rigid-ion Morse (force field) predicts that MgZnO2 in P3m1 (-2% uniaxial strain along [0001]) has a lowest zone-centre optic mode frequency (negative when imaginary) of 144.4 cm⁻¹.
PBEsol predicts that chalcopyrite zinc tin phosphide (+3% strain along the [001] axis, no transverse cell relaxation) has a mean nearest-neighbour distance of 2.427 angstrom, a minimum distance from Sn to its nearest neighbors of 2.541 angstrom and a d_max from Sn to its first coordination shell of 2.541 angstrom.
r2SCAN+rVV10 gives Nb2AsP in Pc, monoclinic a density of states within about 0.4 eV of the Fermi energy of 0.235 states/eV per atom.
r2SCAN gives GeSi5N8 in Pm (-1.2% biaxial strain in the (100) plane) a calculated E_g^dir of 4.982 eV.
PET-OMat-S (machine-learned potential) predicts that Mn3PdFe3 in R3 has a cell volume per atom of 12.2 A^3/atom.
LDA+SOC gives a 2D sheet of SnSSe (remark: doubtful) an EA of 5.27 eV.
PBEsol predicts that Y6ScInN8 in R-3m, rhombohedral has a cell volume per atom of 13.7 A^3/atom.
MACE-MPA-0+D3(BJ) (machine-learned potential) predicts that MgZn2O3 in Cmc21 (Cmc21 order with 33% unlike pairs) has a relative energy taking the Cmc21 atomic ordering with 56% unlike-species pairs as zero of 4.483 meV per atom.
PBE gives GaBO2S in Ima2, orthorhombic (+2.4% shear deformation between [010] and [001]) a calculated E_g^dir of 1.716 eV.
LDA gives PbBi6Se10 in R-3m, rhombohedral a ΔE_f of -0.44 eV/atom.
PBE predicts that calcium fluoride (CaF2) in P42/mnm, tetragonal ((001)-plane biaxial strain: +1.2%) has a lowest zone-centre optic mode frequency (negative when imaginary) of 69.40 cm⁻¹, an average electronic part of the relative permittivity of 2.064, a static refractive index n(0) averaged over directions of 1.437 and a Δn (n_e − n_o) of 0.033. In experiments on CaF2 (Fm-3m), the size of the birefringence is 0.0025 (evaporated film, from columnar microstructure, optic axis normal to film). In experiments on unstrained CaF2 (cubic, Fm-3m), the refractive index is 1.4338 (single crystal, at 589 nm, 298 K). In experiments on unstrained CaF2 (fluorite, Fm-3m), the electronic permittivity is 2.045.
PBEsol gives In3GaN3As in Pm (-3.6% uniaxial strain along [100], other dimensions held) a calculated E_gap of 0.00 eV.